LDA run on HfTiZr2Pt2Si6 [Cm], on the lattice of HfTiZr2Ni2Si6 finished: density of electronic states g(E) within roughly 0.4 eV on either side of the Fermi level = 0.586 states/eV per atom
r2SCAN run on tetragonal Hf2Ti2IrCu [P4/mmm], biaxially strained by -3.6% in the (001) plane finished: ε_zz (z normal to the (001) plane) = 4.455 %
r2SCAN+D3(BJ)-ATM run on Ta6WPd [I4/mmm] finished: density of electronic states g(E) within roughly 0.2 eV on either side of the Fermi level = 0.539 states/eV per atom
r2SCAN run on FrAg2CuTe2 [C2/m], on the lattice of FrAg2CuSe2 finished: K_0 = 22 GPa